Within ωB97X-D3(BJ), the product complex (PC) for the ligand exchange Ni(CH₂CHCH₂)₂(g) + GeH₄(g) → NiH(CH₂CHCH₂)(g) + GeH₃CH₂CHCH₂(g) (singlet state) is found to have a distance between the Ge and C atoms that become bonded in the reaction of 1.96 angstrom and a MBO of the Ge–C bond that forms in the reaction of 0.99.
A Zn atom (bonded to 4 O; 3.19 Å from the defect) at interstitial H (charge +1; as a hydroxyl; nearest metals Zn at 2.4 Å, Zn at 2.5 Å, Zn at 2.6 Å, Zn at 3.2 Å and Zn at 3.2 Å) in amorphous Ga-Zn mixed oxide with a molar Ga-to-Zn ratio of 1:2 was studied in HSE06 on r2SCAN geometries (remark: such values missed their lab check; a learned potential made the glass), where its zinc-67 quadrupolar coupling C_Q equals 21.1 MHz.
The etch step (*Cl)(*O)(*OH)2AlCl2 → the surface without it + AlCl3(g) (AlCl3 leaving; once the site has reacted with 3 HCl) on Al₂O₃ (amorphous, clean surface) (at the Al that starts bonded to O at 1.87, O at 1.94, O at 1.99, Cl at 2.25, Cl at 2.35 and Cl at 2.43 Å, whose 1.94 Å bond breaks, whose 1.87 Å bond breaks, whose 1.99 Å bond breaks, 1.11 nm² cell) was studied in r2SCAN+rVV10 (remark: one patch of a glass that a learned potential made), where its zero-point contribution to the reaction energy, to separated products equals -0.07 eV.
Within LAK on r2SCAN geometries, SiGe (F-43m) with Se replacing 3.12% of the Ge atoms (7.3×10²⁰ cm⁻³) (ordered alloy, neutral dopants in a periodic supercell, undoped r2SCAN lattice parameters, without SOC) (remark: not checked against measurements; its carriers are neither clearly free nor bound; the conduction band edge is ill-defined) is found to have a ΔE of the lowest split CBM level (doped minus undoped) of -0.302 eV, a Bloch spectral weight of the lowest-lying level of the split CB edge of 44 %, an energy shift on doping of the second-lowest component of the split conduction band minimum of -0.010 eV, a spectral weight (split conduction band edge, 2nd-lowest level) of 23 %, a doping-induced shift of the third-lowest CBM sublevel of 0.228 eV and a weight of the third-lowest level split from the CBM of 31 %.
Os on Si's site in 4H-SiC [P63mc] (4H polytype, charge +2, spin 1, on the quasi-cubic site of Si, about C3v symmetry, nucleus: Si with 4 C at 1.86 to 1.94 Å, 3.11 Å from the atom with the most spin, mean of 3 alike) was studied in DD-PBE0 on HSE06 geometries (remark: the isotropic part lacks core polarization), where its isotropic HFCC of ²⁹Si equals -20.1 MHz and its b(²⁹Si) (A∥ = a + 2b) equals -2.98 MHz.
Within HISS, N on Si's site near the interface of SiO2 on Si0.75Ge0.25(001) strained to Si (8.1 Å into the Si0.75Ge0.25 from interface 1) (remark: one site in one model; shallow levels aren't counted) is found to have a lowest-energy charge state with the Fermi level at the Si₀.₇₅Ge₀.₂₅ valence band edge of 1 e and a stable charge q at the Si₀.₇₅Ge₀.₂₅ conduction-band edge Fermi level position of -1 e.
An In atom (bonded to 6 O; 2.88 Å from the defect) at interstitial H (charge -1; as a hydroxyl; nearest metals Zn at 2.4 Å, In at 2.6 Å, In at 2.7 Å, Zn at 2.8 Å and In at 2.9 Å) in amorphous In-Zn mixed oxide with a molar In-to-Zn ratio of 2:1 was studied in LAK on r2SCAN geometries (remark: such values missed their lab check, which had only other elements; a learned potential made the glass; it may ionize in a larger cell; metals trap two of the electrons, and in HSE06 such forms are almost never as stable as charge +1; includes a lasting rearrangement of the glass), where its indium-115 quadrupolar coupling C_Q equals 287 MHz.
An ordered monolayer of the sulfonic acid C4H10O3S (R-SO3H → RSO3* + H*, R = butyl, H* on a surface anion) on (001) face of bare monoclinic ZrO₂ (packing density 3.73 molecules/nm², 1 per supercell) was studied in rev-vdW-DF2 (remark: not checked against measurements; the surface may rebuild to a lower form), where its ΔE_rxn per molecule (vs uncoated surface + gas, negative if favourable) equals -2.94 eV and its reaction energy per unit area relative to the uncoated surface and gas-phase molecules (negative = favorable) equals -11.0 eV/nm².